{"formula": "GeKP", "sg": "P3m1, No. 156", "xc": "HSE06 hybrid DFT", "computed bandgap energy [eV]": 1.36}
{"formula": "C15 Laves phase BaPt2", "xc": "OFR2", "computed bandgap energy [eV]": 0.00}